r2SCAN predicts that O5 Pd2 Y2 in P4_2/m, tetragonal has a mean Bader basin volume (Y) of 12.1 Å³, a mean Bader basin volume (Pd) of 15.3 Å³ and a mean Bader basin volume (O) of 11.4 Å³.
r2SCAN predicts that queitite (Pb4Zn2Si3O11(SO4)) has a mean Bader basin volume (Pb) of 22.6 Å³, a mean Bader basin volume (Zn) of 11.0 Å³, a mean Bader basin volume (Si) of 2.8 Å³, a mean Bader basin volume (S) of 3.5 Å³ and a mean Bader basin volume (O) of 15.6 Å³.
r2SCAN gives Mn7 Ta6 in R-3m, rhombohedral a mean Bader basin volume (Ta) of 16.7 Å³ and a mean Bader basin volume (Mn) of 13.4 Å³.
r2SCAN gives Li8P2Se in Immm a mean Bader basin volume (Li) of 3.6 Å³, a mean Bader basin volume (P) of 43.6 Å³ and a mean Bader basin volume (Se) of 42.6 Å³.
r2SCAN+rVV10 predicts that GeAs2 in Pbam has a mean Bader basin volume (Ge) of 18.5 Å³ and a mean Bader basin volume (As) of 26.7 Å³.
r2SCAN+U predicts that H1 O5 P1 V1 in P-1, triclinic has a mean Bader basin volume (V) of 6.7 Å³, a mean Bader basin volume (H) of 1.9 Å³, a mean Bader basin volume (P) of 2.7 Å³ and a mean Bader basin volume (O) of 14.6 Å³.
r2SCAN+rVV10 predicts that Sc3 Te4 in R3m, rhombohedral has a mean Bader basin volume (Sc) of 12.1 Å³ and a mean Bader basin volume (Te) of 41.2 Å³.
r2SCAN gives Ca2 Ge3 Pt4 Sb1 in P-4m2, tetragonal a mean Bader basin volume (Ca) of 13.9 Å³, a mean Bader basin volume (Pt) of 24.7 Å³, a mean Bader basin volume (Ge) of 16.6 Å³ and a mean Bader basin volume (Sb) of 21.2 Å³.
r2SCAN predicts that Sc4RhAl3 in P4/mmm has a mean Bader basin volume (Sc) of 11.9 Å³, a mean Bader basin volume (Rh) of 25.4 Å³ and a mean Bader basin volume (Al) of 25.1 Å³.
r2SCAN+U gives Hf1 O6 Sr2 V1 in C2/m, monoclinic a mean Bader basin volume (Sr) of 15.8 Å³, a mean Bader basin volume (Hf) of 9.6 Å³, a mean Bader basin volume (V) of 6.7 Å³ and a mean Bader basin volume (O) of 12.9 Å³.
r2SCAN predicts that Al10 Fe2 Th1 in Cmcm, orthorhombic has a mean Bader basin volume (Th) of 22.6 Å³, a mean Bader basin volume (Fe) of 24.1 Å³ and a mean Bader basin volume (Al) of 13.4 Å³.
r2SCAN gives Al5 Mn2 Y1 in I4/mmm, tetragonal a mean Bader basin volume (Y) of 15.4 Å³, a mean Bader basin volume (Mn) of 16.9 Å³ and a mean Bader basin volume (Al) of 16.7 Å³.
r2SCAN gives L12 uranium trialuminide a mean Bader basin volume (U) of 23.6 Å³ and a mean Bader basin volume (Al) of 18.4 Å³.
r2SCAN gives Ni6 V7 in R-3m, rhombohedral a mean Bader basin volume (V) of 11.4 Å³ and a mean Bader basin volume (Ni) of 13.0 Å³.
r2SCAN predicts that Cr2C in P-31m has a mean Bader basin volume (Cr) of 10.4 Å³ and a mean Bader basin volume (C) of 10.5 Å³.
r2SCAN+rVV10 predicts that H1 I1 Ra1 in P4/nmm, tetragonal has a mean Bader basin volume (Ra) of 31.3 Å³, a mean Bader basin volume (H) of 13.1 Å³ and a mean Bader basin volume (I) of 48.0 Å³.